DFT results

At the r2SCAN level, an O atom (bonded to 1 Ga and 2 Zn; 2.58 Å from the defect) at interstitial H (charge -1; as H on metal; nearest metals Zn at 1.7 Å, Zn at 1.9 Å, In at 2.2 Å, Ga at 2.7 Å and Ga at 3.1 Å) in InGaZnO4 (amorphous, quench rate = 3 K/ps) (remark: such values missed their lab check; a learned potential made the glass; usually not the lowest form at this charge; includes a lasting rearrangement of the glass) shows an oxygen-17 quadrupolar coupling C_Q of 5.22 MHz and a η (EFG) of 0.64.